DFT results

r2SCAN ΔSCF on r2SCAN+rVV10 geometries predicts that an I atom (bonded to 3 Ru of the surface) of reacted SiI4 (split into I3Si (on Ru) and I (on Ru)) on Ru(0001), with a full layer of H in fcc hollows (coverage 0.99 per nm²) (remark: its lab check passed, but had no case like this; other products may be lower) has a core-level I 3d5/2 binding energy (from the Fermi level, calibrated to one measured line) of 619.47 eV.